Formula, Space group, System, Functional, Remark, Substitution energy E_sub [eV]
InGa2Al3As6, Pm, "Si substituting for Ga (site 1 of 2), 1 in 4", GGA-PBEsol, doubtful, 1.28
Li7NaO4, "P-43m, No. 215", "cadmium dopant on a sodium site, site fraction 1/4", GGA-PBE, -, 3.15